DFT results

Task: estimate the r2SCAN+U result for monoclinic MnTiO<sub>4</sub> [P2<sub>1</sub>/c, #14] (at 600 K).
Answer: lattice thermal conductivity within one 100 nm grain (a) 5.2 W/(m K), lattice thermal conductivity within one 100 nm grain (b) 4.7 W/(m K) and lattice thermal conductivity within one 100 nm grain (c) 5.8 W/(m K)

Q: What does r2SCAN give for GaF3 [R-3c] (at 600 K)?
A: The lattice thermal conductivity within one 100 nm grain (a) is 4.2 W/(m K), the lattice thermal conductivity within one 100 nm grain (b) is 4.2 W/(m K) and the lattice thermal conductivity within one 100 nm grain (c) is 5.7 W/(m K).

Task: estimate the r2SCAN result for tetragonal Cu<sub>2</sub>MgMnS<sub>4</sub> [I-42m, #121] (at 300 K) (remark: metallic, and in good metals electrons carry most of the heat; the lattice part leaves out scattering by electrons, so may be too high).
Answer: lattice thermal conductivity within one 100 nm grain (a) 4.6 W/(m K), lattice thermal conductivity within one 100 nm grain (b) 4.6 W/(m K) and lattice thermal conductivity within one 100 nm grain (c) 3.6 W/(m K)

Q: What does r2SCAN give for monoclinic VSbO<sub>4</sub> [P2<sub>1</sub>/c, #14] (at 300 K)?
A: The lattice thermal conductivity within one 100 nm grain (a) is 13 W/(m K), the lattice thermal conductivity within one 100 nm grain (b) is 13 W/(m K) and the lattice thermal conductivity within one 100 nm grain (c) is 17 W/(m K).